First-principles data

formula & space group & case & functional & result \\
\hline
SrFe$_{3}$O$_{13}$P$_{3}$(100) surface & No. 11 & O-terminated, with 2 O beneath & r2SCAN+U & magnetic moment within the atomic spheres of the uppermost Fe atoms 3.76 μ_B \\
FePS(010) surface & No. 14 & PS-terminated, with 2 Fe beneath & r2SCAN meta-GGA & specific surface energy 1.45 J/m^2 \\
LuNb$_{x}$Ta$_{1-x}$O$_{4}$ (x = 0.75) & No. 15 & chemically disordered alloy & HSE06 hybrid DFT & theoretical E$_{g}$ 5.25 eV \\
Nb$_{2}$B$_{3}$ & No. 63 & dilute B-site C (CB) & r2SCAN meta-GGA & solution energy E$_{sol}$ at solute saturation 1.66 eV; change in volume on solute incorporation -1.9 Å³ per solute atom \\
ordered In$_{1.5}$Ga$_{0.5}$O$_{3}$ & No. 148 & small hole polaron & r2SCAN meta-GGA & stabilisation energy of the self-trapped state 0.37 eV; level energy relative to the VBM (E − E$_{VBM}$) 1.05 eV; distortion energy E$_{dist}$ 0.68 eV; migration barrier 0.11 eV \\
SnGaBaH & No. 156 & Ba-site K (KBa) & DD-RSH-CAM & trap level E$_{t}$ − E$_{v}$ (0/-) 0.00 eV; trap depth E$_{c}$ − E$_{t}$ (0/-) 0.82 eV \\
Cu2BeSiSe4 & I-42m & F on Se's site, in the growth that favours it most & r2SCAN with HSE06 band edges & E$_{form}$ (E$_{F}$ at midgap) 1.67 eV \\
anhydrite II (calcium sulfate) & - & (010) surface plane, terminated by 2 O, with CaS beneath, from the bulk band edges & HSE06 hybrid DFT & valence band maximum below the vacuum level 8.54 eV \\